Computed values

formula & symmetry & case & theory & result \\
\hline
Y$_{3}$InN$_{4}$ & I4/mmm, #139 & point defect Ga$_{In}$, 1-in-4 replacement & DFT (r2SCAN) & a-axis length 4.862 Å; cell length c 9.625 Å; average distance from the impurity site to the 6 nearest atoms 2.439 Å; ΔV/V (per-atom volumes) -0.056 % \\
Hf$_{3}$TiC$_{4}$ & P4/mmm, #123 & - & DFT (PBEsol) & a-axis length 3.215 Å; cell length c 9.060 Å; D$_{calc}$ 11.20 g/cc; mean nearest-neighbour distance 2.222 Å; minimum interatomic distance 2.198 Å \\